* wurtzite AlN (P63mc), Tc on Al's site, charge 0, atom: Al with 4 N at 1.89 to 1.95 Å, 4.6 Å from the defect: PBEsol ΔSCF on r2SCAN geometries (remark: such values missed their lab check, which had only other elements) Al 2p XPS chemical shift relative to the defect-free host 0.26 eV